Relaxed structures from a DFT study of atomic Ni adsorbed on Si-terminated NiSi2(111) precovered with 15.6 Si per nm²

They can include metastable forms and reference structures, such as a clean host or a free molecule. Learned potentials proposed many of the starting structures, and made any amorphous part.

A slab (Ni37Si90), relaxed in rev-vdW-DF2 with the first 54 atoms held:
127
Lattice="11.5344 0 0 -5.7672 9.9891 0 0 0 27.5" pbc="T T F"
Si 0 2.22 6
Si 3.845 2.22 6
Si 7.69 2.22 6
Si -1.922 5.55 6
Si 1.922 5.55 6
Si 5.767 5.55 6
Si -3.845 8.879 6
Si 0 8.879 6
Si 3.845 8.879 6
Ni 1.922 1.11 6.785
Ni 5.767 1.11 6.785
Ni 9.612 1.11 6.785
Ni 0 4.44 6.785
Ni 3.845 4.44 6.785
Ni 7.69 4.44 6.785
Ni -1.922 7.769 6.785
Ni 1.922 7.769 6.785
Ni 5.767 7.769 6.785
Si 0 0 7.57
Si 3.845 0 7.57
Si 7.69 0 7.57
Si -1.922 3.33 7.57
Si 1.922 3.33 7.57
Si 5.767 3.33 7.57
Si -3.845 6.659 7.57
Si 0 6.659 7.57
Si 3.845 6.659 7.57
Si 1.922 1.11 9.139
Si 5.767 1.11 9.139
Si 9.612 1.11 9.139
Si 0 4.44 9.139
Si 3.845 4.44 9.139
Si 7.69 4.44 9.139
Si -1.922 7.769 9.139
Si 1.922 7.769 9.139
Si 5.767 7.769 9.139
Ni 0 0 9.924
Ni 3.845 0 9.924
Ni 7.69 0 9.924
Ni -1.922 3.33 9.924
Ni 1.922 3.33 9.924
Ni 5.767 3.33 9.924
Ni -3.845 6.659 9.924
Ni 0 6.659 9.924
Ni 3.845 6.659 9.924
Si 0 2.22 10.709
Si 3.845 2.22 10.709
Si 7.69 2.22 10.709
Si -1.922 5.55 10.709
Si 1.922 5.55 10.709
Si 5.767 5.55 10.709
Si -3.845 8.879 10.709
Si 0 8.879 10.709
Si 3.845 8.879 10.709
Si -1.903 3.319 12.272
Si 1.946 3.317 12.27
Si 5.788 3.317 12.281
Si -3.823 6.648 12.281
Si 0.022 6.647 12.279
Si 3.866 6.647 12.279
Si -5.744 9.975 12.27
Si -1.899 9.976 12.279
Si 1.944 9.977 12.279
Ni 0.021 2.208 13.042
Ni 3.863 2.205 13.068
Ni 7.714 2.205 13.071
Ni -1.898 5.536 13.071
Ni 1.941 5.533 13.066
Ni 5.789 5.537 13.077
Ni -3.823 8.871 13.068
Ni 0.023 8.866 13.073
Ni 3.868 8.872 13.066
Si 1.935 1.103 13.861
Si 5.789 1.099 13.859
Si 9.644 1.103 13.861
Si 0.022 4.415 13.861
Si 3.864 4.425 13.868
Si 7.715 4.425 13.873
Si -1.902 7.756 13.859
Si 1.948 7.755 13.854
Si 5.79 7.76 13.868
Si 0.041 2.196 15.384
Si 3.879 2.199 15.42
Si 7.732 2.198 15.421
Si -1.883 5.523 15.421
Si 1.961 5.521 15.416
Si 5.805 5.528 15.432
Si -3.809 8.86 15.42
Si 0.042 8.855 15.431
Si 3.889 8.86 15.416
Ni 1.948 1.095 16.222
Ni 5.81 1.086 16.215
Ni 9.679 1.095 16.216
Ni 0.046 4.389 16.216
Ni 3.881 4.411 16.24
Ni 7.736 4.412 16.246
Ni -1.881 7.744 16.215
Ni 1.974 7.739 16.206
Ni 5.81 7.753 16.239
Si 0.045 6.625 16.943
Si -1.889 9.97 16.948
Si 1.975 9.967 16.943
Si -1.889 3.31 16.986
Si 1.97 3.308 16.997
Si 5.805 3.299 16.978
Si -3.799 6.642 16.978
Si 3.882 6.638 16.976
Si -5.725 9.959 16.997
Si 5.749 1.138 18.639
Si 1.84 1.159 18.606
Si 9.677 1.164 18.603
Si -0.014 4.358 18.603
Si 3.836 4.47 18.634
Si 7.666 4.454 18.642
Si -1.955 7.773 18.639
Si 1.914 7.776 18.629
Si 5.737 7.764 18.634
Si 3.779 0.04 19.517
Si 7.733 0.039 19.499
Si -0.011 6.604 19.499
Si 5.748 3.347 19.602
Si 3.831 6.669 19.607
Si 7.666 6.669 19.602
Ni -0.002 2.222 19.716
Si 1.972 3.366 19.693
Si 9.551 3.366 19.672
Si 5.762 9.929 19.694

A slab (Ni37Si90), relaxed in rev-vdW-DF2 with the first 54 atoms held:
127
Lattice="11.5344 0 0 -5.7672 9.9891 0 0 0 27.5" pbc="T T F"
Si 0 2.22 6
Si 3.845 2.22 6
Si 7.69 2.22 6
Si -1.922 5.55 6
Si 1.922 5.55 6
Si 5.767 5.55 6
Si -3.845 8.879 6
Si 0 8.879 6
Si 3.845 8.879 6
Ni 1.922 1.11 6.785
Ni 5.767 1.11 6.785
Ni 9.612 1.11 6.785
Ni 0 4.44 6.785
Ni 3.845 4.44 6.785
Ni 7.69 4.44 6.785
Ni -1.922 7.769 6.785
Ni 1.922 7.769 6.785
Ni 5.767 7.769 6.785
Si 0 0 7.57
Si 3.845 0 7.57
Si 7.69 0 7.57
Si -1.922 3.33 7.57
Si 1.922 3.33 7.57
Si 5.767 3.33 7.57
Si -3.845 6.659 7.57
Si 0 6.659 7.57
Si 3.845 6.659 7.57
Si 1.922 1.11 9.139
Si 5.767 1.11 9.139
Si 9.612 1.11 9.139
Si 0 4.44 9.139
Si 3.845 4.44 9.139
Si 7.69 4.44 9.139
Si -1.922 7.769 9.139
Si 1.922 7.769 9.139
Si 5.767 7.769 9.139
Ni 0 0 9.924
Ni 3.845 0 9.924
Ni 7.69 0 9.924
Ni -1.922 3.33 9.924
Ni 1.922 3.33 9.924
Ni 5.767 3.33 9.924
Ni -3.845 6.659 9.924
Ni 0 6.659 9.924
Ni 3.845 6.659 9.924
Si 0 2.22 10.709
Si 3.845 2.22 10.709
Si 7.69 2.22 10.709
Si -1.922 5.55 10.709
Si 1.922 5.55 10.709
Si 5.767 5.55 10.709
Si -3.845 8.879 10.709
Si 0 8.879 10.709
Si 3.845 8.879 10.709
Si -1.897 3.315 12.276
Si 1.943 3.317 12.278
Si 5.782 3.314 12.275
Si -3.824 6.655 12.275
Si 0.033 6.655 12.275
Si 3.855 6.654 12.277
Si -5.746 9.978 12.278
Si -1.901 9.977 12.277
Si 1.943 9.963 12.275
Ni 7.708 2.186 13.047
Ni 5.772 5.547 13.048
Ni -1.883 5.551 13.047
Ni 0.022 2.208 13.074
Ni 3.863 2.206 13.072
Ni 1.942 5.532 13.088
Ni -3.823 8.871 13.072
Ni 0.017 8.87 13.087
Ni 3.87 8.871 13.088
Si 7.712 4.427 13.76
Si 1.943 1.099 13.882
Si 5.784 1.098 13.883
Si 9.636 1.099 13.881
Si 0.021 4.425 13.881
Si 3.865 4.424 13.88
Si -1.904 7.761 13.883
Si 1.944 7.757 13.878
Si 5.791 7.76 13.88
Si 0.044 2.195 15.429
Si 3.87 2.192 15.426
Si 7.724 2.168 15.384
Si -1.86 5.546 15.384
Si 1.957 5.525 15.448
Si 5.779 5.543 15.385
Si -3.808 8.872 15.426
Si 0.034 8.86 15.447
Si 3.884 8.862 15.448
Ni 7.734 4.414 16.041
Ni 1.964 7.745 16.243
Ni 1.962 1.087 16.255
Ni 5.803 1.097 16.269
Ni 9.655 1.102 16.268
Ni 0.028 4.407 16.268
Ni 3.893 4.406 16.264
Ni -1.893 7.745 16.269
Ni 5.821 7.744 16.264
Si 5.825 3.318 16.947
Si -3.806 6.616 16.947
Si -1.906 3.321 16.958
Si 1.958 3.307 17.013
Si 0.037 6.635 16.993
Si 3.888 6.635 16.989
Si -5.729 9.97 17.013
Si -1.889 9.97 17.014
Si 1.962 9.97 16.993
Si 7.696 4.437 18.28
Si 1.907 1.121 18.673
Si 5.745 1.142 18.691
Si 9.605 1.154 18.693
Si -0.039 4.427 18.693
Si 3.844 4.432 18.683
Si -1.959 7.776 18.69
Si 1.909 7.779 18.652
Si 5.775 7.778 18.683
Si 3.832 0.01 19.635
Si 7.681 0.011 19.593
Si 11.521 0.009 19.621
Si 1.91 3.341 19.621
Si 5.821 3.38 19.638
Si 7.675 6.592 19.637
Si -0.012 6.665 19.593
Si 3.837 6.667 19.591
Si 9.536 3.376 19.673
Ni 7.671 4.454 20.383
